DFT results

Calculations on an O atom (bonded to 1 Ga and 2 Zn; 3.08 Å from the defect) at an O vacancy (charge +2; the missing O was bonded to 1 In and 2 Ga; nearest metals In at 2.1 Å, Ga at 2.6 Å, Ga at 2.6 Å, In at 3.3 Å and Zn at 3.4 Å) in low-density non-crystalline InGaZnO₄ (mass density 5.53 g/cm³) with LAK on r²SCAN geometries (remark: such values missed their lab check; a learned potential made the glass) yield an electric quadrupole coupling constant C_Q of the O-17 nucleus of 5.18 MHz.